{"formula": "wurtzite AlN", "sg": "P63mc", "case": "Be on Al's site next to C on N's site, charge +1, spin 1/2, about Cs symmetry, nucleus: Al with 4 N at 1.88 to 1.90 Å, 4.93 Å from the atom with the most spin, mean of 2 alike", "xc": "hybrid DFT (HSE06)", "remark": "this charge is never the stable one", "e²qQ/h of ²⁷Al [MHz]": 1.93, "η_EFG": 0.80, "Voronoi atomic spin population ρ [electrons]": 0.004, "atomic s spin population ρs (PAW sphere) [electrons]": 0.001, "p contribution to the site's PAW-sphere spin magnetisation [electrons]": 0.002, "atomic d spin population ρd (PAW sphere) [electrons]": 0.001}